Simulation summary

| crystal | symmetry | theory | result |
|---|---|---|---|
| RbNaLiBi | R3m | r2SCAN+rVV10 | volume 37 Å3/atom |
| PdPtAgB | R3m | r²SCAN | Fermi-level DOS projected onto Pd 4d orbitals (per eV per Pd atom) 0.13; Fermi-level DOS projected onto Pt 5d orbitals (per eV per Pt atom) 0.14; Fermi-level DOS projected onto Ag 4d orbitals (per eV per Ag atom) 0.039; Fermi-level DOS projected onto B 2p orbitals (per eV per B atom) 0.20 |